We ran DFT-r2SCAN on C hopping between interstitial positions in Si2Ti (No. 70) (with a the shortest axis and c the longest, at the highest saddle for diffusion along [100], C next to 3 Si and 2 Ti) and found that its nearest C–Si separation is 1.88 angstrom, its nearest C–Ti separation is 2.01 angstrom, its separation of the carbon atom from the closest ideal C-neighboring silicon lattice site is 1.54 angstrom and its jump length λ of the carbon atom is 1.18 angstrom.

We ran DFT-r2SCAN on interstitial C at the (011) twin boundary in MnP-type NiSi (3.01 solute atoms per nm²) and found that its nearest-neighbour C–Si spacing (minimum) is 1.85 angstrom, its nearest-neighbour C–Ni spacing (minimum) is 1.94 angstrom, its Bader charge q_B of the C impurity is -2.12 e and its normal expansion relative to the clean grain boundary is 0.31 angstrom.